DFT results

Compound; Space group; System; Method; Static dielectric constant
ZnMg₄S₃Se₂; R3m, No. 160; (0001)-plane biaxial strain: +1%, cell clamped out of plane; r2SCAN meta-GGA; 7.1